First-principles data

Compound & Space group & System & Functional & Remark & Result \\
\hline
V3Mn2Co & P4/mmm & - & PBEsol+DMFT & - & maximum long-time d-shell magnetic moment in the paramagnetic phase 0.817 μB; instantaneous d-shell moment (maximum over sites) 1.935 μB \\
NbW2Mo4 & Fmmm, #69 & - & PBEsol+DMFT & - & maximum long-time d-shell magnetic moment in the paramagnetic phase 0.069 μB; instantaneous d-shell moment (maximum over sites) 1.754 μB; quasiparticle mass enhancement factor m*/mb 1.073 \\
Fe5Zn & Cmmm & - & PBEsol+DMFT & - & maximum long-time d-shell magnetic moment in the paramagnetic phase 2.006 μB; instantaneous d-shell moment (maximum over sites) 2.425 μB \\
L12 MnPd3(1 1 1) surface & Pm-3m, #221 & 11.1 Å thick film & PBEsol+DMFT & - & maximum long-time d-shell magnetic moment in the paramagnetic phase 4.190 μB; instantaneous d-shell moment (maximum over sites) 4.255 μB \\
CrRh3 & Pm-3m, #221 & Fe replacing Cr, 1 out of 8 & PBEsol+DMFT & - & maximum long-time d-shell magnetic moment in the paramagnetic phase 2.681 μB; instantaneous d-shell moment (maximum over sites) 2.904 μB \\
PbMn2Cl6 & P-31m, #162 & - & PBEsol+DMFT & - & maximum long-time d-shell magnetic moment in the paramagnetic phase 4.865 μB; instantaneous d-shell moment (maximum over sites) 4.878 μB \\
Y2RuNi & P4/mmm & - & PBEsol+DMFT & - & maximum long-time d-shell magnetic moment in the paramagnetic phase 0.054 μB; instantaneous d-shell moment (maximum over sites) 1.441 μB; quasiparticle mass enhancement factor m*/mb 1.206 \\
Heusler NbCo2Al & - & Cu replacing Co, 12.5% Cu-doped & PBEsol+DMFT & - & maximum long-time d-shell magnetic moment in the paramagnetic phase 0.725 μB; instantaneous d-shell moment (maximum over sites) 1.716 μB \\
Cs2CdNiF6 & Fm-3m, #225 & - & PBEsol+DMFT & not the ground state & maximum long-time d-shell magnetic moment in the paramagnetic phase 1.933 μB; instantaneous d-shell moment (maximum over sites) 1.950 μB \\
Ag2AuVS4 & I-42m, #121 & - & PBEsol+DMFT & - & maximum long-time d-shell magnetic moment in the paramagnetic phase 0.111 μB; instantaneous d-shell moment (maximum over sites) 1.766 μB \\
Nb3In & Pm-3n & - & PBEsol+DMFT & - & maximum long-time d-shell magnetic moment in the paramagnetic phase 0.200 μB; instantaneous d-shell moment (maximum over sites) 1.755 μB; quasiparticle mass enhancement factor m*/mb 1.153 \\
Ti6Al2C & - & (111) surface slab, slab thickness of about 14 Å, indexed in the ordered cell, Al atoms nearest the surface replaced with Cd & PBEsol+DMFT & - & maximum long-time d-shell magnetic moment in the paramagnetic phase 0.343 μB; instantaneous d-shell moment (maximum over sites) 1.679 μB; quasiparticle mass enhancement factor m*/mb 1.254 \\